First-principles data

At the r²SCAN level, the vanadium nitride VN [P6₃/mmc, hexagonal] shows a shear modulus of 230.8 GPa and a Young's modulus of 567 GPa. In experiments on VN (NaCl type, Fm-3m), the shear modulus is 142 GPa. In experiments on VN (cubic, Fm-3m), the Young's modulus is 380 GPa (298 K).

According to r²SCAN, wurtzite MgSe [P63mc] has a shear modulus of 17 GPa and a Young's modulus of 47 GPa.

According to r²SCAN, In₂BaGe₆As₂ [R-3m, rhombohedral] has a shear modulus of 41 GPa and a Young's modulus of 99 GPa.

According to r2SCAN+rVV10, the indium aluminum arsenide In₂AlAs₃ [I-4m2, tetragonal] has a shear modulus of 33 GPa and a Young's modulus of 85 GPa.

At the r²SCAN level, ThCr2Si2-type Ru₂BaAs₂ shows a shear modulus of 42 GPa and a Young's modulus of 108 GPa.

At the GGA-PBEsol level, the chromium beryllium carbide Cr₃Be₃C [Fd-3m, cubic] shows a shear modulus of 184 GPa and a Young's modulus of 438 GPa.

According to r²SCAN, TiPdAu3 [Cm] has a shear modulus of 57 GPa and a Young's modulus of 155 GPa.

At the r2SCAN+U level, the tantalum molybdenum oxide TaMoO₅ [C2/c, monoclinic] shows a shear modulus of 92 GPa and a Young's modulus of 240 GPa.

According to r2SCAN+rVV10, K2BaTe2 [P-3m1] has a shear modulus of 9 GPa and a Young's modulus of 24 GPa.

According to r²SCAN, Zr15N16 [Im-3m] has a shear modulus of 155 GPa and a Young's modulus of 385 GPa.

At the r²SCAN level, TiFeNiAl [F-43m] shows a shear modulus of 98 GPa and a Young's modulus of 247 GPa.

At the r2SCAN+U+rVV10 level, α-SnO [P4/nmm, tetragonal] shows a shear modulus of 29.8 GPa and a Young's modulus of 73.6 GPa.

According to r²SCAN, the yttrium iron germanide YFe₁₀Ge₂ [I4/mmm, tetragonal] has a shear modulus of 38 GPa and a Young's modulus of 104 GPa.

According to GGA-PBEsol, Be₂Ti₃Sc₂B₈N₂ [P-3m1, trigonal] has a shear modulus of 233.4 GPa and a Young's modulus of 528 GPa.

At the r²SCAN level, the titanium iron carbide Ti₂Fe₂C [Fd-3m, cubic] shows a shear modulus of 107 GPa and a Young's modulus of 262 GPa.

At the r²SCAN level, the titanium tungsten fluoride TiWF₆ [P-1, triclinic] shows a shear modulus of 17 GPa and a Young's modulus of 41 GPa.